DFT results

| Compound | Symmetry | Theory | Remark | E_form [eV atom⁻¹] |
|---|---|---|---|---|
| LuAlSi | Cmcm, No. 63 | HSE | doubtful: it includes the strain energy of another functional's geometry | -0.63 |
| Sb₂O₂Te | I4/mmm, No. 139 | rMS-RPBEl | - | -0.64 |
| Th₂NAsO | P3m1, No. 156 | GGA-PBEsol | - | -2.32 |
| Al2C3 | C2/m | GGA-PBEsol | doubtful: it relaxed to a cell whose proportions differ from the given one's by over 8% | 0.57 |
| Y₂ScAlO₆ | C2/m, No. 12 | SevenNet-0 (machine-learned potential) | - | -3.41 |
| SrPd₂Sn₂ | C2/m, No. 12 | HSE | - | -0.82 |
| WTlOI3Br | Cm | rVV10 | - | -1.04 |
| Cs2CoCl4F2 | I4/mmm | GGA-PBEsol | doubtful | -1.61 |
| CaLi₄P₂ | R3̄m, No. 166 | r2SCAN+SOC | - | -0.97 |
| Pb₂CdSeTe₂ | Imm2, No. 44 | LDA | - | -0.36 |
| Sc₃SiO | P4/mbm, No. 127 | MACE-MPA-0 (machine-learned potential) | - | -1.60 |
| Na4Cd2S2TeSe | Cm | GGA-PBEsol | - | -0.86 |
| ZnSb2 | Pna21 | r²SCAN | - | -0.08 |
| CaGeTe₂ | R3̄m, No. 166 | LDA | - | -0.83 |
| PbCd2SSe2 | P-3m1 | r²SCAN | - | -0.66 |
| NbIrCoAl | F4̄3m, No. 216 | PET-OMat-S (machine-learned potential) | - | -0.55 |
| V₁₀NiPt | P1̄, No. 2 | GAM | doubtful: it includes the strain energy of another functional's geometry | -0.12 |
| Zn₄SSeTe₂ | P4̄2m, No. 111 | r²SCAN | - | -0.70 |
| LaCu₂AsP | I4mm, No. 107 | HSE | doubtful: it includes the strain energy of another functional's geometry | -0.80 |
| Ag₄Au₄Se₃S | Cm, No. 8 | GGA-PBEsol | - | 0.01 |
| BaPt₃Ag₂ | P6/mmm, No. 191 | r²SCAN | - | -0.47 |
| CaZn₃Te₄ | P4̄m2, No. 115 | GGA-PBEsol | - | -0.59 |
| TlIrS₂ | R3̄m, No. 166 | r²SCAN | - | -0.45 |
| TiRh₅ | Cmmm, No. 65 | LDA | doubtful: it includes the strain energy of another functional's geometry | -0.41 |